Calculated properties

According to PET-OMat-S (machine-learned potential), HfZr3Sb2P2 (P3m1, no. 156) has a bulk elastic modulus of 116 GPa.
At the PET-MAD-S 1.6 (machine-learned potential) level, BaIr2Sn2 (P4/nmm, no. 129) shows a bulk elastic modulus of 93 GPa.
According to SevenNet-0 (machine-learned potential), ScTi3Co16Au4 (P-43m, no. 215) has a bulk elastic modulus of 164 GPa.
According to HSE06, Ti2PtSi2 (P4/mbm, no. 127) has a bulk elastic modulus of 188 GPa.
At the PET-MAD-S 1.6 (machine-learned potential) level, Sr2Pt2InSn3 (Cm, no. 8) shows a bulk elastic modulus of 56 GPa.
At the PBEsol level, PtPd2Cu (Cmcm) shows a bulk elastic modulus of 214 GPa.
At the MACE-MPA-0 (machine-learned potential) level, RhPt2Cu2Ni3 (C2/m) shows a bulk elastic modulus of 200 GPa.
According to PBEsol, Ca3InO (P63/mmc) has a bulk elastic modulus of 43 GPa.
At the PET-OMat-S (machine-learned potential) level, Ag2Cu4BiAsSe8 (Amm2, no. 38) shows a bulk elastic modulus of 54 GPa.
At the r2SCAN level, Y2TaNbN4O2 (Pm, no. 6) shows a bulk elastic modulus of 181 GPa.
According to PBEsol, Sr2MgRhO6 (I4/m) (remark: not the ground state; doubtful) has a bulk elastic modulus of 133 GPa.
At the LDA level, K4AuBr2Cl (P2/m, no. 10) shows a bulk elastic modulus of 21 GPa.